Simulation summary

When the (10-10) surface of Zr2AlN in P63/mmc (11.3 Å film) is calculated with r²SCAN, the electronic density of states near the Fermi level (within about 0.2 eV) is 0.615 states/eV per atom.
We ran GGA-PBEsol on C2 Ge1 Si3(100) in Imm2 (4.7 Å thick film) and found that its electronic density of states near the Fermi level (within about 0.2 eV) is 0.544 states/eV per atom.
We ran GGA-PBE on In2 Pt3(0001) in P6₃/mmc (13.7 Å thick film) (remark: doubtful) and found that its electronic density of states near the Fermi level (within about 0.2 eV) is 0.400 states/eV per atom.
When Ag1 Ca1(100) in Cmcm (4.1 Å thick film) is calculated with GGA-PBEsol (remark: doubtful), the electronic density of states near the Fermi level (within about 0.2 eV) is 0.372 states/eV per atom.
When B33 ZrNi in Cmcm is calculated with GGA-PBE, the electronic density of states near the Fermi level (within about 0.2 eV) is 0.718 states/eV per atom and the mean Fermi speed is 3.029 10⁵ m/s.
When a free-standing 2D crystal of 1T-TiSe₂ (3L) is calculated with PBE+D3(BJ), the electronic density of states near the Fermi level (within about 0.2 eV) is 0.291 states/eV per atom.
When Cr2Tl in I4/mmm is calculated with GGA-PBE, the electronic density of states near the Fermi level (within about 0.2 eV) is 0.917 states/eV per atom and the mean Fermi speed is 2.997 10⁵ m/s.
We ran GGA-PBE on a (110) thin film of Ag1 Se1 (roughly 10 Å in thickness, outermost Se sites occupied by S) and found that its electronic density of states near the Fermi level (within about 0.2 eV) is 0.968 states/eV per atom.
When rock-salt HfN(001) (6.8 Å thick film) is calculated with DFT-LDA, the electronic density of states near the Fermi level (within about 0.2 eV) is 0.337 states/eV per atom.
When As1 Nb1 P1 Ta1 in Imm2 is calculated with DFT-LDA, the electronic density of states near the Fermi level (within about 0.2 eV) is 0.152 states/eV per atom and the mean Fermi speed is 3.359 10⁵ m/s.
We ran GGA-PBE on Mo1 W3(0001) in R3̄m (4.6 Å thick film) (remark: doubtful) and found that its electronic density of states near the Fermi level (within about 0.2 eV) is 0.657 states/eV per atom.
We ran GGA-PBEsol on InGaSb2 in Cm and found that its electronic density of states near the Fermi level (within about 0.2 eV) is 0.407 states/eV per atom.
We ran GGA-PBE on Bi1 P2 Sn1 Sr2(110) in P4mm (6.3 Å thick film) (remark: doubtful) and found that its electronic density of states near the Fermi level (within about 0.2 eV) is 0.480 states/eV per atom.
When Al4 Ba1 in I4/mmm is calculated with GGA-PBE, the electronic density of states near the Fermi level (within about 0.2 eV) is 0.274 states/eV per atom.
We ran GGA-PBEsol on Pb1 Tl1 in R3̄m and found that its electronic density of states near the Fermi level (within about 0.2 eV) is 0.438 states/eV per atom and its mean Fermi speed is 11.80 10⁵ m/s.
We ran DFT-LDA on SmPd2Ga2 in I4/mmm and found that its electronic density of states near the Fermi level (within about 0.2 eV) is 2.421 states/eV per atom, its spin polarization ratio near the Fermi energy is 78.49 % and its highest spin magnetic moment among all atomic sites is 5.458 Bohr magnetons.